reaction CO* → C* + O* on Si-terminated tetragonal WSi2(112) precovered with 14.5 Si per nm², surface cell area 1.24 nm² | harmonic transition-state theory on rev-vdW-DF2 (remark: this method missed its lab check on clean surfaces' barriers; the surface itself rearranges; the layer rearranges into a lower form than its reference; an adsorbed state may be short-lived; the search may have missed a lower arrangement of the layer) | lg(k_rev/s⁻¹) at 300 °C, site-normalised, unit coverages: -9.3
(101) surface of α-cristobalite SiO2 with 4.9 Q³ silanols per nm², reaction O-B(OMe)2* + H2O → O-B(OH)(OMe)* + MeOH (co-reactant's ligand exchange; following O-H* + B(OMe)3 → O-B(OMe)2* + MeOH; the grafted B is bonded to one O of the surface), 1.63 nm² supercell | HSE06-D3(BJ)//r2SCAN+rVV10 with a CCSD(T) cluster correction (remark: r2SCAN+rVV10 missed its lab check on barriers; a higher saddle may lie on the way) | transition-state energy above the adsorbed reactants: 1.02 eV | barrier height measured from the separated reactants: 0.28 eV | reverse energy barrier from the product state before desorption: 0.68 eV | overall barrier for reaction and desorption, taken as the largest uphill energy difference from any earlier to any later state: 1.09 eV
Mo(N(CH3)2)4 adsorbed on Mo(321) precovered with 3.0 N(CH3)2 per nm², 1.67 nm² cell | RPBE//rev-vdW-DF2 (remark: a rough estimate, and no saddle) | penetration energy of the molecule through the preadsorbed layer vs. gas phase: 5.06 eV
the reaction CC(O)CC(CF3)O* → CCCC(CF3)O* + O* on Al/Cu-terminated θ-CuAl2(101) | rev-vdW-DF2 (remark: this method missed its lab check; the surface itself rearranges) | reaction barrier measured from the adsorbed reactant: 1.07 eV
SiH3(NiPr2) adsorbed on Si0.5Ge0.5(100)-(2×1), with one Cl on each dimer atom, coverage 0.82 per nm², reacted: split into SiC6H16NCl (with Cl from the surface, unbound) and H (on Ge), 1 Si-H bond opened | rev-vdW-DF2//r2SCAN+rVV10 (remark: not checked against measurements; one random arrangement of the alloy; other products may be lower) | adsorption energy with surface reaction, referenced to the gas-phase molecule (exothermic negative): -0.91 eV
ligand dissociation over Al-terminated NiAl(100) (*Ni(CH3C(O)CHC(CH2)O) → *Ni + *CH3C(O)CHC(CH2)O) | harmonic transition-state theory on RPBE//rev-vdW-DF2 | log10 k_f(200 °C) in s⁻¹: 3.5 | log10 k_f(300 °C) in s⁻¹: 5.1 | log10 k_f(400 °C) in s⁻¹: 6.2 | lg(k_rev/s⁻¹) at 300 °C, site-normalised, unit coverages: 0.9
interstitial Ir atom in organosilicate glass (SiCOH) with 25% CH2 bridges, net charge -1, mean of per-cell minimum-energy sites | r²SCAN (remark: this method missed its lab check; the glass is a bond-switching model) | NN distance around Ir: 1.92 Å
Ge(100)-(2×1) surface with one OH and one H per dimer (all OH on the same side of the dimer row), etch step (*Ge)2(*GeH)Ge(OH) + HCl(g) → (*Ge)2(*GeH)GeCl + H2O(g) (HCl replacing OH), at the Ge initially bonded to O at 1.80 Å and to Ge at 2.44, 2.45 and 2.52 Å, breaking its 1.80 Å bond, 1.28 nm² cell | transition-state theory on HSE06-D3(BJ)//r2SCAN+rVV10 with a ωB97M-V cluster correction (remark: r2SCAN+rVV10 missed its lab check on barriers; a higher saddle may lie on the way; a proton is already shared or passed in the adsorbed state; the saddle covers only a later part of the step) | decadic logarithm of the barrier-crossing rate constant in s⁻¹ from the adsorbed state at 25 °C: 9.0 | decadic logarithm of the barrier-crossing rate constant in s⁻¹ from the adsorbed state at 250 °C: 10.7 | decadic logarithm of the barrier-crossing rate constant in s⁻¹ from the adsorbed state at 600 °C: 11.7
ordered Hf0.5Zr0.5O2 [#7], complex of substitutional Ga on the Hf site and substitutional N on the O site (GaHf–NO), polar orthorhombic phase, Hf and Zr in alternate (001) planes, charge -1, spin 1/2, on the O site with 2 Hf and 1 Zr at a mean 2.11 Å, about C1 symmetry, nucleus: O with 1 Hf at 2.00 Å, 1 Ga at 2.10 Å and 1 Zr at 2.11 Å, 2.7 Å from the atom with the most spin | HSE (remark: this charge is never the stable one) | ¹⁷O principal hyperfine coupling constant (smallest in magnitude): -1.93 MHz | intermediate-magnitude principal value of the ¹⁷O hyperfine tensor: -2.19 MHz | ¹⁷O HFC principal value A_ii (greatest in magnitude): -12.8 MHz | core-polarization contribution to the ¹⁷O isotropic hyperfine coupling constant: 2.59 MHz
β-Ga2O3 [C2/m], Li on Ga's site next to a vacancy of O, on the Ga site with 4 O neighbours at a mean 1.84 Å and the O site with 3 Ga neighbours at a mean 1.91 Å, net spin 1 μB at charge +1 and 0 μB at charge 0 | r²SCAN (remark: from an extrapolated curve; such values missed their lab check) | lattice relaxation energy in charge state +1, starting from the relaxed structure of charge state 0: 0.73 eV | Huang–Rhys factor on the q = +1 potential energy surface, starting from the q = 0 structure: 18
aqueous [Hf(C2H5O2)(OH)5]²⁻, octahedral, singlet, ligand bound by 1 alcohol O, protonated at alcohol O; ligand, in any protonation state: ethylene glycol | ωB97M-V/SMD//B3LYP-D4 with no outer waters | Wiberg index of the Hf–O_alc bond to the ligand: 0.73 | WBI_min(Hf–OH): 0.55 | highest Wiberg bond index (WBI) between Hf and a hydroxide ligand: 0.65
surface step CH3NH2* → CH3* + NH2* on Al-terminated ZrAl3(110) with the D0₂₃ structure | harmonic transition-state theory on rev-vdW-DF2 (remark: this method missed its lab check on barriers) | log10 k_f(200 °C) in s⁻¹: -2.9 | log10 k_f(300 °C) in s⁻¹: 0.1 | log10 k_f(400 °C) in s⁻¹: 2.2 | lg(k_rev/s⁻¹) at 300 °C, site-normalised, unit coverages: -11.4 | log10 of the reactive sticking coefficient at 300 °C: -7.1